1. Mg4Rh7P6 (magnesium rhodium phosphide) (space group Im-3m), (111)-oriented surface: DFT-r2SCAN r2SCAN E_ads(CO2, molecular) -0.72 eV